Formula & Space group & Method & Conduction-band effective mass [m0] \\
\hline
LiHgVO4 & P-421m & r2SCAN+rVV10 & 1.10 \\